Computed values

We ran LDA on r²SCAN+rVV10 geometries on a free-standing (001) film of 6 cation layers cut from tetragonal (P42/nmc) HfO2 (indexed on a 3.6 × 3.6 × 5.2 Å cell, with 1 HCl taken up on each face per 25 Å² cell) (remark: not checked against measurements; the film left that phase as it relaxed, and what it became depends on the search) and found that its slab energy in excess of the bulk crystal and free HCl at 0 K, divided by the total area of both surfaces is 0.199 J/m².